DFT results

Si, Fe–B defect pair (Fe_i–B_Si), charge +1, spin 2, about Cs symmetry, nucleus: Si with 4 Si at 2.36 to 2.42 Å and 1 Fe at 2.74 Å, 2.74 Å from the atom with the most spin
functional: r²SCAN on HSE06 geometries
local spin population from Voronoi analysis: 0.025 electrons

wurtzite GaN in P63mc, interstitial Co, charge +2, spin 3/2, about C3v symmetry, nucleus: N with 4 Ga at 2.00 to 2.09 Å and 1 Co at 2.04 Å, 2.04 Å from the atom with the most spin, mean of 3 alike
functional: r²SCAN on HSE06 geometries
local spin population from Voronoi analysis: 0.098 electrons

monoclinic HfO2 in P21/c, interstitial B, charge 0, spin 1/2, about C1 symmetry, nucleus: Hf with 7 O at 2.04 to 2.24 Å, 3.22 Å from the atom with the most spin
functional: DD-PBE0 on HSE06 geometries
remark: this charge is never the stable one
local spin population from Voronoi analysis: 0.011 electrons

zinc-blende Si0.5Ge0.5, Ge vacancy (V_Ge), an ordered alloy, charge -1, spin 1/2, about Cs symmetry, nucleus: Si with 4 Ge at 2.40 Å, 4.1 Å from the atom with the most spin, mean of 2 alike
functional: DD-PBE0 on HSE06 geometries
remark: a lower, rearranged state exists; the state is in doubt; the ground state is unsure
local spin population from Voronoi analysis: 0.019 electrons

beta-Si3N4 in P63/m, Mn at the Si position (Mn_Si), charge 0, spin 3/2, about Cs symmetry, nucleus: Si with 4 N at 1.72 to 1.73 Å, 3.03 Å from the atom with the most spin
functional: PBEsol on HSE06 geometries
local spin population from Voronoi analysis: 0.011 electrons

monoclinic ZrO2 in P21/c, Cu at the Zr position (Cu_Zr), charge +1, spin 1, about C1 symmetry, nucleus: Zr with 7 O at 2.07 to 2.19 Å, 4.46 Å from the atom with the most spin
functional: PBEsol on HSE06 geometries
remark: a lower, rearranged state exists
local spin population from Voronoi analysis: -0.016 electrons

hafnon (HfSiO4), vacancy–vacancy defect pair (V_O–V_O), charge -3, spin 1/2, about C1 symmetry, nucleus: Hf with 6 O at 2.11 to 2.68 Å and 1 Hf at 3.06 Å, 3.06 Å from the atom with the most spin
functional: DD-PBE0 on HSE06 geometries
local spin population from Voronoi analysis: 0.206 electrons

4H-SiC in P63mc, O–Al defect pair (O_i–Al_Si), 4H polytype, charge 0, spin 1/2, on the quasi-cubic site of Si, about Cs symmetry, nucleus: Si with 1 O at 1.67 Å and 3 C at 1.83 to 1.85 Å, 2.63 Å from the atom with the most spin
functional: r²SCAN on HSE06 geometries
local spin population from Voronoi analysis: 0.014 electrons

α-quartz SiO2 in P3221, N on O's site next to interstitial Cu, charge +1, spin 1/2, about C1 symmetry, nucleus: Cu with 1 N at 1.82 Å and 3 O at 1.93 to 2.31 Å, part of the defect and with the most spin
functional: hybrid DFT (HSE06)
local spin population from Voronoi analysis: 0.662 electrons
l = 0 projected spin population in the atom's PAW sphere: 0.043 electrons
p-orbital spin population in the atom's PAW sphere: 0.002 electrons
d-projected spin magnetization within the atom's PAW sphere: 0.599 electrons

InGaZnO4 in P2/m, Ir at the Ga position (Ir_Ga), Ga and Zn ordered in rows, charge +1, spin 1/2, about Cs symmetry, nucleus: Ir with 5 O at 1.89 to 2.06 Å, part of the defect and with the most spin
functional: r²SCAN on HSE06 geometries
local spin population from Voronoi analysis: 0.618 electrons

rutile SnO2, vacancy–Al defect pair (V_O–Al_Sn), charge +2, spin 1/2, about Cs symmetry, nucleus: Sn with 6 O at 2.02 to 2.26 Å, 2.26 Å from the atom with the most spin
functional: hybrid DFT (HSE06)
local spin population from Voronoi analysis: -0.005 electrons
l = 0 projected spin population in the atom's PAW sphere: -0.002 electrons
p-orbital spin population in the atom's PAW sphere: -0.005 electrons
d-projected spin magnetization within the atom's PAW sphere: -0.002 electrons

c-In2O3, Fe at the In position (Fe_In), charge +2, spin 3/2, on the In site with 6 O at a mean 2.18 Å, about S6 symmetry, nucleus: In with 6 O at 2.10 to 2.33 Å, 3.33 Å from the atom with the most spin, mean of 6 alike
functional: hybrid DFT (HSE06)
local spin population from Voronoi analysis: 0.006 electrons
l = 0 projected spin population in the atom's PAW sphere: 0.002 electrons
p-orbital spin population in the atom's PAW sphere: 0.004 electrons
d-projected spin magnetization within the atom's PAW sphere: 0.001 electrons

GaAs, Ga vacancy (V_Ga), charge -1, spin 1, about C3v symmetry, nucleus: Ga with 4 As at 2.46 to 2.48 Å, 2.46 Å from the atom with the most spin, mean of 6 alike
functional: hybrid DFT (HSE06)
remark: probably depends on the cell's size
local spin population from Voronoi analysis: 0.024 electrons
l = 0 projected spin population in the atom's PAW sphere: -0.001 electrons
p-orbital spin population in the atom's PAW sphere: 0.014 electrons
d-projected spin magnetization within the atom's PAW sphere: 0.007 electrons